{"formula": "Sb2Si3S9", "sg": "P63/m", "case": "-2% biaxial strain in the (0001) plane", "xc": "HSE06+D3(BJ)", "theoretical smallest direct gap [eV]": 2.859}
{"formula": "CF2O3S2", "sg": "P3121", "xc": "r2SCAN meta-GGA", "remark": "doubtful: it includes the strain energy of another functional's geometry", "energy of formation [eV per atom]": -0.96}